DFT results

Ca2SrIrO6 (space group Fm-3m) was studied in PBEsol, where its volume equals 15 Å^3/atom.
HfSi₅N₈ (space group Pm, No. 6) was studied in PBE, where its conduction-band effective mass equals 0.92 m_e.